First-principles data

## ordered LiGaSe0.5S1.5 [#5]
SevenNet-l3i5+D3(BJ) (machine-learned potential) results
E_f: -1.1 eV atom⁻¹

## KAg2SbCl6 [#148]
PET-MAD-S 1.6 (machine-learned potential) results
E_f: -1.1 eV atom⁻¹

## Ti3Zn2In [Cmmm]
hybrid DFT (HSE06) results
calculated energy gap: 0.0 eV

## Rh8PdPt [P4/m]
DFT-PBEsol results
atomic volume: 14 Å3/atom